First-principles data

| Compound | System | Method | Remark | q(E_F = E_VBM), a-InGaZn4O7 [e] | Stable charge state at the CBM of amorphous InGaZn4O7 [e] |
|---|---|---|---|---|---|
| O interstitial near the amorphous Al2O3/amorphous InGaZn4O7 interface | on the a-Al2O3 side, 0.1 Å from interface 1, bonds: 2 O at charge +2, 2 Al and 3 Zn at charge -2 | TASK | one site in one model; shallow levels aren't counted; includes a wider rearrangement of the stack; the defect moves or rebonds away from this site; its depth differs with its charge | 2 | -2 |
| In_Hf near the a-HfO2/a-InGaZn4O7 interface | distance to interface 2 = 0.6 Å, in a-HfO2, O coordination number 7 | HSE | one site in one model; shallow levels aren't counted | 1 | -1 |